Computed values

r²SCAN+U predicts that CaBiMnO5 (space group P21/c) has a mean Bader charge (Ca) of 1.64 e, a mean Bader charge (Bi) of 1.96 e, a mean Bader charge (Mn) of 1.99 e and a mean Bader charge (O) of -1.12 e.
hybrid DFT (HSE06) predicts that Li2Pb3US6 (space group C2/m) has a computed band gap of 2.3 eV.
DFT (r2SCAN) predicts that ZrTi2Ga2 (space group P4/mbm) has a field gradient Vzz (Zr) of 4.96 ×10²¹ V/m², a field gradient's asymmetry (Zr) of 0.00, a quadrupole coupling size (Zr) of 21.1 MHz, a highest NQR line (Zr) of 6.33 MHz, a field gradient Vzz (Ti) of -3.10 ×10²¹ V/m² and a field gradient's asymmetry (Ti) of 0.30.
r²SCAN+rVV10 gives RbAgMnSe2 (space group Cmme) an energy above hull of 10 meV/atom, a cohesive energy of 3.49 eV/atom and a density of 5.06 g/cm³.
DFT (r2SCAN) gives La3CuSnS7 (space group P63) a quadrupole coupling size (Cu) of 42.1 MHz, a highest NQR line (Cu) of 21.1 MHz, a field gradient Vzz (Sn) of -3.29 ×10²¹ V/m² and a field gradient's asymmetry (Sn) of 0.00.
r²SCAN+rVV10 gives Sr6Bi2NSe (space group P21/c) a resistivity times mean free path along worst axis of 67.3 ×10⁻¹⁶ Ω m².
r²SCAN+U shifted to the HSE06 gap predicts that Ca2TiMoO6 (space group P-1) has an onset of direct absorption at 10 per μm of 1.57 eV and an efficiency of an ideal solar cell 0.5 μm thick by direct absorption of 29.8 %.
r²SCAN+rVV10 gives Tl3Ca2PaS6 (space group C2/m) a nearest neighbours (Pa–S) of 2.65 Å, a nearest neighbours (Ca–S) of 2.83 Å and a nearest neighbours (Tl–S) of 3.17 Å.